glassy Si0.35Al0.23Sc0.23Y0.19O1.51N0.11
functional: DFT-HSE06
remark: a learned potential made the glass
theoretical band gap including tail states: 5.000 eV

glassy ZnO–SnO2–MgO (57 mol% ZnO, 29 mol% SnO2, 14 mol% MgO)
functional: r2SCAN with HSE06's shift
remark: a learned potential made the glass
real part of the refractive index at 633 nm: 2.020

glassy C15H50N18Si17 (ρ = 1.943 g/cm³)
functional: r2SCAN+rVV10
remark: a learned potential made the glass
Cahill-Pohl lower limit to the thermal conductivity at 300 K: 1.6 W/(m·K)
Cahill-Pohl minimum thermal conductivity at high temperature: 2.2 W/(m·K)
longitudinal elastic wave speed: 7.57 km/s
shear-wave velocity VS: 4.30 km/s

glassy Ge32Sb26Te28Se14 (at.%)
functional: r2SCAN with HSE06's shift
remark: a learned potential made the glass; this method failed a lab check: Tauc gap, between like materials
theoretical Tauc optical gap: 0.478 eV

glassy N57.14Si42.86, Cl_{N} center, arithmetic mean over sites
functional: DFT-HSE06
remark: this method missed its lab check in oxides; a learned potential made the glass
Et − EV, vertical transition +1 → 0: 2.86 eV
E_CBM − ε_vert(+1→0): 1.38 eV

amorphous La53Zr40Ge7 oxide
functional: r2SCAN+rVV10
remark: a learned potential made the glass
mean Born charge of Ge: 3.47 e
mean Born charge of La: 4.17 e
mean Born charge of O: -2.55 e
mean Born charge of Zr: 4.95 e

glassy O71.43Ta28.57, P_{Ta} center
functional: DFT-HSE06
remark: this method failed its lab check; a learned potential made the glass
σ[ε(0/-2)] over sites, level referenced to the VBM: 0.22 eV

glassy Si0.6B0.32Al0.08O0.72N0.72
functional: r2SCAN+rVV10
remark: a learned potential made the glass
vibrational specific heat (harmonic, T = 500 K): 1.04 J/(g K)
vibrational specific heat (harmonic, T = 600 K): 1.12 J/(g K)

glassy HfO2–MgO–SiO2 (54 mol% HfO2, 34 mol% MgO, 12 mol% SiO2)
functional: r2SCAN with HSE06's shift
remark: a learned potential made the glass
theoretical Tauc optical gap: 5.741 eV
real part of the refractive index at 633 nm: 1.903

glassy Ge17Te15Se68 (at.%)
functional: r2SCAN+rVV10
remark: a learned potential made the glass
zero-frequency dielectric constant: 11.2

melt-quenched amorphous Co83Nb6Ta6Zr5 (at.%)
functional: DFT-r2SCAN
remark: a learned potential made the glass
vibrational specific heat (harmonic, T = 100 K): 0.208 J/(g K)
vibrational specific heat (harmonic, T = 150 K): 0.273 J/(g K)
vibrational specific heat (harmonic, T = 200 K): 0.305 J/(g K)
vibrational specific heat (harmonic, T = 250 K): 0.322 J/(g K)
vibrational specific heat (harmonic, T = 300 K): 0.332 J/(g K)
vibrational specific heat (harmonic, T = 400 K): 0.342 J/(g K)

amorphous Zn60Sn32Al8 oxide
functional: r2SCAN+rVV10
remark: a learned potential made the glass; this method failed its lab check; its conductivities tend to be low
thermal conductivity (Allen-Feldman, 300 K): 0.791 W/(m·K)
thermal diffusivity at 300 K: 0.304 mm²/s

glassy Ge13As47Se40 (at.%)
functional: r2SCAN+rVV10
remark: a learned potential made the glass; this method failed its lab check; its conductivities tend to be low
Allen–Feldman κ at 100 K: 0.136 W/(m·K)
Allen–Feldman κ at 150 K: 0.145 W/(m·K)
Allen–Feldman κ at 200 K: 0.149 W/(m·K)
Allen–Feldman κ at 250 K: 0.151 W/(m·K)
Allen–Feldman κ at 400 K: 0.153 W/(m·K)
Allen–Feldman κ at 500 K: 0.154 W/(m·K)

amorphous Si57B43 oxide
functional: r2SCAN with HSE06's shift
remark: a learned potential made the glass
theoretical Tauc optical gap: 8.272 eV
real part of the refractive index at 633 nm: 1.463

amorphous Si72Ca28 oxynitride with 67% N
functional: DFT-r2SCAN
remark: a learned potential made the glass
zero-frequency dielectric constant: 9.926

glassy Ge34Te66 (at.%)
functional: r2SCAN+rVV10
remark: a learned potential made the glass
gravimetric density: 5.462 g/cm^3
modulus of elasticity: 22.699 GPa
mean coordination number (MCN): 2.727
average bond distance: 2.689 Å
E_form: 0.063 eV per atom